| compound | symmetry | system | method | result |
|---|---|---|---|---|
| Cs₃F₂Cl(112̄0) slab | #164 | 11.0 Å film | PET-MAD-S 1.6 (machine-learned potential) | surface energy per unit area 0.3 J/m2 |
| Ca₃CoIn₃Sn₂ | #189 | Mg substitutional on Sn, 1 in 6 | r2SCAN+SOC | D(E) averaged from about 0.4 eV below to about 0.4 eV above EF 0.544 states/eV per atom |